Within GGA-PBEsol, a thin film exposing the (11-20) face of Y2PtTe (about 10 Å thick, orientation given in the ordered crystal's axes, with tin in place of the outermost platinum) is found to have a density of states within about 0.2 eV of the Fermi level of 0.778 states/eV per atom.
Within DFT-LDA, rhombohedral Bi2AsTe(10-10) surface (R-3m, rhombohedral) (slab thickness = 7.8 Å) (remark: doubtful) is found to have a density of states within about 0.2 eV of the Fermi level of 0.514 states/eV per atom.
hexagonal MnPtGe(11-20) surface (P-6m2, hexagonal) (slab thickness = 6.4 Å) was studied in r2SCAN meta-GGA, where its density of states within about 0.2 eV of the Fermi level equals 0.454 states/eV per atom, its spin polarisation near the Fermi level equals -0.10 % and its largest spin moment on one atom equals 4.140 μB.
The (110) surface of LaY3In2 (Pmc21) (9.3 Å film) was studied in r2SCAN meta-GGA, where its density of states within about 0.2 eV of the Fermi level equals 0.791 states/eV per atom.
hexagonal Co2AgAl (P-6m2, hexagonal) was studied in HISS, where its density of states within about 0.2 eV of the Fermi level equals 0.279 states/eV per atom, its spin polarisation near the Fermi level equals -18.17 % and its largest spin moment on one atom equals 1.946 μB.
Within MGGAC, the (110) surface of Nb2WMo (F-43m) (9.0 Å film) (remark: doubtful) is found to have a density of states within about 0.2 eV of the Fermi level of 0.834 states/eV per atom.
Within HSE06 hybrid DFT, MgLa2Al (P4/mmm) is found to have a density of states within about 0.2 eV of the Fermi level of 0.713 states/eV per atom and a mean Fermi velocity of 2.999 10⁵ m/s.
A free-standing 2D crystal of trigonal CoSeS (P3m1, trigonal) (2L) was studied in LDA (VWN), where its density of states within about 0.2 eV of the Fermi level equals 0.701 states/eV per atom.
Within rev-vdW-DF2, hexagonal Ca2Pd6As3(10-10) surface (P-62m, hexagonal) (slab thickness = 6.3 Å) is found to have a density of states within about 0.2 eV of the Fermi level of 0.703 states/eV per atom.
Within r2SCAN meta-GGA, trigonal Ni2AgIn2(11-20) surface (P3m1, trigonal) (slab thickness = 6.4 Å) is found to have a density of states within about 0.2 eV of the Fermi level of 0.579 states/eV per atom.
Within HSE06 hybrid DFT, the (100) surface of WRu3 (I4/mmm) (7.6 Å film) is found to have a density of states within about 0.2 eV of the Fermi level of 0.821 states/eV per atom.
orthorhombic Ti3SiC(001) surface (Pnma, orthorhombic) (slab thickness = 17.6 Å) was studied in GGA-PBEsol, where its density of states within about 0.2 eV of the Fermi level equals 0.769 states/eV per atom.